Formula; Symmetry; Case; Theory; MLIP ordering energy (MLIP-relaxed cells, no DFT relaxation) [meV per atom]
ordered Sn₀.₅Ge₀.₅; F-43m; -; a learned potential, in random cells that it relaxed and DFT didn't; 30
Zn₅AgCu₄; P4/mmm; pair: Ag Cu; a learned potential, in random cells that it relaxed and DFT didn't; 11